compound, system, theory, remark, "Q_Bader(adsorbate), net [e]", vacuum level shift ΔE_vac due to adsorption [eV]
"HCOOH adsorbed on chlorinated rutile TiO2(110), with 2.6 terminal Cl and 2.6 bridging Cl per nm²", "coverage 0.87 per nm², intact", r2SCAN+rVV10, -, 0.06, -0.41
butanal adsorbed on amorphous SiO2 with 4.1 Si-CH3 per nm², "coverage 0.69 per nm², intact", r2SCAN+rVV10, "one small patch, and a learned potential made the glass; at best metastable, as a reacted form is lower in r2SCAN+rVV10", 0.00, 0.18